First-principles data

Rh4Al(110) surface (space group I4/m), 12.6 Å film by r²SCAN → WF 4.72 eV
Ti5GeSb2(101) surface (space group I4/mcm), 4.6 Å film by r²SCAN → WF 4.26 eV
Sc5ZrRh4(110) surface (space group P4/mmm), 6.8 Å film by r²SCAN → WF 3.86 eV
AuZn(001) surface (space group P213), 7.5 Å film by vdW-DF3-opt1 → WF 4.93 eV
Zr2IrZn (space group P21/m), (010) surface, 4.3 Å film by PBEsol → WF 4.10 eV
HfVSe4 (space group P21/m), free-standing 2D crystal, 1 layer by r²SCAN+D3(BJ) → WF 5.77 eV
TiRh2 (space group Cmmm), (010) surface, 11.8 Å film by r²SCAN+SOC → WF 4.89 eV
Mn2VS4 (space group C2/m), (001) surface, 10.4 Å film by HSE06 (remark: doubtful) → WF 5.64 eV
PtIn2 (space group Fm-3m), (311) surface, 9.6 Å film by LDA → WF 4.45 eV
Y2Pt2In(100) surface (space group P4/mbm), 7.7 Å film by HSE06 → WF 3.27 eV
TiNbMo4Ru2(11-20) surface (space group R-3m), 11.0 Å film by r²SCAN → WF 4.55 eV
In2Se(10-11) surface (space group P-3m1), 8.9 Å film by LDA → WF 4.02 eV
TiF, Cl substituting for F in a sheet, 1 in 18 by HSE06 → WF 3.85 eV
ScMoC2(11-20) surface (space group P63/mmc), 7.8 Å film by LDA → WF 3.94 eV
HfSbSe4 (space group C2/m), free-standing 2D crystal, 4 layers by rVV10 → WF 5.89 eV
Ca3InGa (space group Cmcm), (001) surface, 5.3 Å film by PBEsol → WF 3.05 eV
Sc2Se(100) surface (space group Pnma), 10.8 Å film by r²SCAN+D3(BJ)-ATM → WF 3.52 eV
Hf4VS8Se2 (space group Cm), sheet, 1 layer by rVV10 (remark: doubtful: the reference from which the result counts may be unsound) → WF 5.98 eV
AgCu5(010) surface (space group Cmmm), 10.9 Å film by BEEF-vdW → WF 4.71 eV
LaNi2SnP(100) surface (space group P4/nmm), 6.4 Å film by LDA → WF 3.77 eV
CaPtAl(010) surface (space group Pbcm), 3.8 Å film by HSE06 (remark: doubtful) → WF 3.29 eV
Ba2PtAuAl4, (010) slab, about 8 Å thick (on the ordered crystal's own axes), with In for the outermost Al by GAM → WF 3.54 eV
TaMoS2Te2, free-standing 2D crystal by HSEsol (remark: doubtful) → WF 5.09 eV
Ba4AgGe(001) surface (space group C2/c), 9.2 Å film by MGGAC → WF 2.26 eV